[r²SCAN with half a core hole] amorphous In-Zn oxide (In:Zn = 1:2), O atom (neighbours Zn at 2.00 Å (which has 4 O), In at 2.12 Å (5 O), In at 2.17 Å (5 O), In at 2.42 Å (6 O); 2.68 Å from the defect) at an O vacancy (charge +2; the missing O was bonded to 2 In and 2 Zn; nearest metals Zn at 2.2 Å, Zn at 2.7 Å, In at 2.8 Å, In at 3.0 Å and Zn at 3.1 Å) (remark: such values missed their lab check; a learned potential made the glass): oxygen K-edge absorption threshold shift ΔE relative to the same atom in the absence of the defect = 0.14 eV, ΔE_centroid (O K-edge XAS, relative to the same atom without the defect) = 0.16 eV
[r²SCAN with half a core hole] amorphous InGaZnO4 of low density (5.53 g/cm³), O atom (neighbours Ga at 1.85 Å (which has 4 O), Ga at 1.87 Å (4 O), In at 2.21 Å (5 O); 2.94 Å from the defect) at an O vacancy (charge 0; the missing O was bonded to 2 In and 1 Ga; nearest metals Ga at 1.8 Å, In at 1.8 Å, In at 2.7 Å, Ga at 2.9 Å and Zn at 3.3 Å) (remark: such values missed their lab check; a learned potential made the glass): oxygen K-edge absorption threshold shift ΔE relative to the same atom in the absence of the defect = -0.33 eV, ΔE_centroid (O K-edge XAS, relative to the same atom without the defect) = 0.06 eV
[r²SCAN with a full core hole] amorphous Ga-Zn mixed oxide with a molar Ga-to-Zn ratio of 1:1, O atom (neighbours Ga at 1.86 Å (which has 4 O), Ga at 1.88 Å (4 O), Zn at 2.04 Å (4 O); 3.5 Å from the defect) at an O vacancy (charge 0; the missing O was bonded to 2 Ga and 1 Zn; nearest metals Ga at 1.2 Å, Ga at 1.7 Å, Zn at 2.7 Å, Ga at 3.1 Å and Zn at 3.3 Å) (remark: such values missed their lab check; a learned potential made the glass): oxygen K-edge absorption threshold shift ΔE relative to the same atom in the absence of the defect = -0.65 eV, ΔE_centroid (O K-edge XAS, relative to the same atom without the defect) = -0.06 eV
[r²SCAN with a full core hole] amorphous Ga-Zn mixed oxide with a molar Ga-to-Zn ratio of 5:1, O atom (neighbours Ga at 1.85 Å (which has 4 O), Ga at 1.92 Å (4 O), Ga at 1.99 Å (4 O); 2.22 Å from the defect) at an O vacancy (charge +2; the missing O was bonded to 4 Ga; nearest metals Ga at 1.9 Å, Ga at 2.1 Å, Ga at 2.2 Å, Ga at 2.4 Å and Ga at 3.6 Å) (remark: such values missed their lab check; a learned potential made the glass): oxygen K-edge absorption threshold shift ΔE relative to the same atom in the absence of the defect = 0.12 eV, ΔE_centroid (O K-edge XAS, relative to the same atom without the defect) = -0.51 eV